Within DFT (r2SCAN), the Ca5Sb3(11-22) surface (space group P6_3/mcm, no. 193) is found to have a surface energy of 0.64 J/m2. Within r2SCAN+rVV10, the AlZn2SbTe2(010) surface (space group Cc, no. 9) is found to have a surface energy of 0.50 J/m2.